Calculated properties

formula & space group & system & functional & remark & result \\
\hline
4H-silicon carbide & P63mc & nitrogen–phosphorus complex (NC–PC), most favourable atomic arrangement for each defect charge & HSE06 & not checked against measurements & ΔE_f (q = 0) at a hydrostatic volume change ΔV/V_0 = -1.5% 231 meV; ΔE_f (q = 0) at a hydrostatic volume change ΔV/V_0 = +1.5% -227 meV; E_form(ε_biax = -2%) − E_form(ε_biax = 0), (001) plane, q = 0 570 meV; E_form(ε_biax = +2%) − E_form(ε_biax = 0), (001) plane, q = 0 -728 meV; strain-induced shift in formation energy for the lowest-energy defect orientation, uniaxial stress along [100], -1% strain, q = 0 85 meV; strain-induced shift in formation energy for the lowest-energy defect orientation, uniaxial stress along [100], +1% strain, q = 0 -147 meV \\
rhombohedral lanthanum aluminum oxide & - & nitrogen–vacancy complex (NO–VO), most favourable atomic arrangement for each defect charge & HSE06 & rough, as the host's stress is far from linear; not checked against measurements & ΔE_f (q = +1, E_F = E_VBM) at a hydrostatic volume change ΔV/V_0 = -1.5% 24 meV; ΔE_f (q = +1, E_F = E_VBM) at a hydrostatic volume change ΔV/V_0 = +1.5% -29 meV; ΔE_form (+2% biaxial strain, (001) plane, q = +1, E_F at VBM) 41 meV; change in defect formation energy at -1% strain under uniaxial stress along [100] for charge state +1, most favorable orientation, Fermi level at the VBM 56 meV; change in defect formation energy at +1% strain under uniaxial stress along [100] for charge state +1, most favorable orientation, Fermi level at the VBM -8 meV \\
w-aluminum nitride & - & hafnium–sulfur complex (HfAl–SN), most favourable atomic arrangement for each defect charge & HSE06 & not checked against measurements & ΔE_f (q = +1, E_F = E_VBM) at a hydrostatic volume change ΔV/V_0 = -1.5% 414 meV; ΔE_f (q = +1, E_F = E_VBM) at a hydrostatic volume change ΔV/V_0 = +1.5% -401 meV; ΔE_form (-2% biaxial strain, (001) plane, q = +1, E_F at VBM) 795 meV; ΔE_form (+2% biaxial strain, (001) plane, q = +1, E_F at VBM) -744 meV; change in defect formation energy at -1% strain under uniaxial stress along [100] for charge state +1, most favorable orientation, Fermi level at the VBM 116 meV; change in defect formation energy at +1% strain under uniaxial stress along [100] for charge state +1, most favorable orientation, Fermi level at the VBM -156 meV \\
wurtzite gallium(III) nitride & P63mc & iron–magnesium complex (FeGa–MgGa), most favourable atomic arrangement for each defect charge & HSE06 & not checked against measurements & ΔE_f (q = 0) at a hydrostatic volume change ΔV/V_0 = -1.5% 52 meV; ΔE_f (q = 0) at a hydrostatic volume change ΔV/V_0 = +1.5% -55 meV; E_form(ε_biax = -2%) − E_form(ε_biax = 0), (001) plane, q = 0 117 meV; E_form(ε_biax = +2%) − E_form(ε_biax = 0), (001) plane, q = 0 -230 meV; strain-induced shift in formation energy for the lowest-energy defect orientation, uniaxial stress along [100], -1% strain, q = 0 16 meV; strain-induced shift in formation energy for the lowest-energy defect orientation, uniaxial stress along [100], +1% strain, q = 0 -49 meV \\
beta-gallia & C2/m & hafnium–lithium complex (HfGa–LiGa), most favourable atomic arrangement for each defect charge & HSE06 & the supercell may bias an open shell's anisotropy; not checked against measurements & ΔE_f (q = 0) at a hydrostatic volume change ΔV/V_0 = -1.5% 179 meV; ΔE_f (q = 0) at a hydrostatic volume change ΔV/V_0 = +1.5% -185 meV; E_form(ε_biax = -2%) − E_form(ε_biax = 0), (001) plane, q = 0 284 meV; E_form(ε_biax = +2%) − E_form(ε_biax = 0), (001) plane, q = 0 -334 meV; formation energy change ΔE_form of the defect in charge state 0 (uniaxial stress ∥ [100], -1% strain) 45 meV; formation energy change ΔE_form of the defect in charge state 0 (uniaxial stress ∥ [100], +1% strain) -45 meV \\
bixbyite indium sesquioxide & - & nitrogen–zirconium complex (NO–ZrIn), most favourable atomic arrangement for each defect charge & HSE06 & the pair may not be bound; not checked against measurements & ΔE_f (q = +2, E_F = E_VBM) at a hydrostatic volume change ΔV/V_0 = -1.5% 69 meV; ΔE_f (q = +2, E_F = E_VBM) at a hydrostatic volume change ΔV/V_0 = +1.5% -68 meV; strain-induced change in formation energy of the defect in charge state +2 with the Fermi level at the valence band maximum, most favourable orientation, (001) biaxial strain of -2% -12 meV; strain-induced change in formation energy of the defect in charge state +2 with the Fermi level at the valence band maximum, most favourable orientation, (001) biaxial strain of +2% -160 meV; change in defect formation energy at -1% strain under uniaxial stress along [110] for charge state +2, most favorable orientation, Fermi level at the VBM -27 meV; change in defect formation energy at +1% strain under uniaxial stress along [110] for charge state +2, most favorable orientation, Fermi level at the VBM -43 meV \\
alpha-quartz germanium oxide & - & fluorine–fluorine complex (FO–FO), most favourable atomic arrangement for each defect charge & HSE06 & not checked against measurements & ΔE_f (q = 0) at a hydrostatic volume change ΔV/V_0 = -1.5% 22 meV; ΔE_f (q = 0) at a hydrostatic volume change ΔV/V_0 = +1.5% -22 meV; E_form(ε_biax = -2%) − E_form(ε_biax = 0), (001) plane, q = 0 91 meV; E_form(ε_biax = +2%) − E_form(ε_biax = 0), (001) plane, q = 0 -82 meV; strain-induced shift in formation energy for the lowest-energy defect orientation, uniaxial stress along [100], -1% strain, q = 0 -2 meV; strain-induced shift in formation energy for the lowest-energy defect orientation, uniaxial stress along [100], +1% strain, q = 0 -28 meV \\
germanium-I & - & phosphorus–tin complex (PGe–SnGe), most favourable atomic arrangement for each defect charge & HSE06 & - & ΔE_f (q = +1, E_F = E_VBM) at a hydrostatic volume change ΔV/V_0 = -1.5% 48 meV; ΔE_f (q = +1, E_F = E_VBM) at a hydrostatic volume change ΔV/V_0 = +1.5% -45 meV; ΔE_form (-2% biaxial strain, (001) plane, q = +1, E_F at VBM) 180 meV; ΔE_form (+2% biaxial strain, (001) plane, q = +1, E_F at VBM) 96 meV; change in defect formation energy at -1% strain under uniaxial stress along [110], charge state +1, Fermi level at the VBM 88 meV; change in defect formation energy at +1% strain under uniaxial stress along [110], charge state +1, Fermi level at the VBM 24 meV \\
diamond cubic Si & Fd-3m & Zn on Si's site next to interstitial Co, in its lowest form at each charge & HSE06 & the spin is unsure & ΔE_f (q = 0) at a hydrostatic volume change ΔV/V_0 = -1.5% 52 meV; ΔE_f (q = 0) at a hydrostatic volume change ΔV/V_0 = +1.5% -52 meV; formation energy relative to the unstrained crystal at -2% biaxial strain in the (001) plane, most stable orientation, defect charge 0 -10 meV; formation energy relative to the unstrained crystal at +2% biaxial strain in the (001) plane, most stable orientation, defect charge 0 -167 meV; strain-induced shift in formation energy for the lowest-energy defect orientation, uniaxial stress along [110], -1% strain, q = 0 -44 meV; strain-induced shift in formation energy for the lowest-energy defect orientation, uniaxial stress along [110], +1% strain, q = 0 -49 meV \\
sapphire (aluminium oxide) & - & gallium–zirconium complex (GaAl–ZrAl), most favourable atomic arrangement for each defect charge & HSE06 & not checked against measurements & ΔE_f (q = +1, E_F = E_VBM) at a hydrostatic volume change ΔV/V_0 = -1.5% 327 meV; ΔE_f (q = +1, E_F = E_VBM) at a hydrostatic volume change ΔV/V_0 = +1.5% -316 meV; ΔE_form (-2% biaxial strain, (001) plane, q = +1, E_F at VBM) 858 meV; ΔE_form (+2% biaxial strain, (001) plane, q = +1, E_F at VBM) -586 meV; change in defect formation energy at -1% strain under uniaxial stress along [100], charge state +1, Fermi level at the VBM 146 meV; change in defect formation energy at +1% strain under uniaxial stress along [100], charge state +1, Fermi level at the VBM -107 meV \\
cubic BAs & F-43m & Be on B's site next to a vacancy of As, in its lowest form at each charge & HSE06 & not checked against measurements & ΔE_f (q = 0) at a hydrostatic volume change ΔV/V_0 = -1.5% -45 meV; ΔE_f (q = 0) at a hydrostatic volume change ΔV/V_0 = +1.5% 21 meV; formation energy relative to the unstrained crystal at -2% biaxial strain in the (001) plane, most stable orientation, defect charge 0 -162 meV; formation energy relative to the unstrained crystal at +2% biaxial strain in the (001) plane, most stable orientation, defect charge 0 -17 meV; strain-induced shift in formation energy for the lowest-energy defect orientation, uniaxial stress along [110], -1% strain, q = 0 -53 meV; strain-induced shift in formation energy for the lowest-energy defect orientation, uniaxial stress along [110], +1% strain, q = 0 -20 meV \\